DFT results

formula, space group, system, method, remark, final number of carbon vacancies (V_C), final number of silicon vacancies (V_Si)
SiC, "F-43m, no. 216", "recoiling C atom, bonded to 4 Si, 184-atom cell at 0 K, kicked about 3° off [110], 33° from pointing at a bonded neighbour, on a line that passes 0.2 Å from the C atom 3.1 Å ahead, one trajectory after a recoil of 24.8 eV", r2SCAN molecular dynamics, may depend on what counts as a vacant site, 0.00, 0.00